DFT results

a (001) superlattice of rock-salt MgO and CaO, 2 and 2 cation planes in turn, stress-free, space group P4/nmm, pseudocubic axes a ≤ b
functional: DFT (PBEsol)
remark: not checked against measurements
lattice constant a: 4.570 Å
lattice constant b: 4.570 Å
lattice constant c: 4.458 Å
volume per formula unit: 23.28 Å³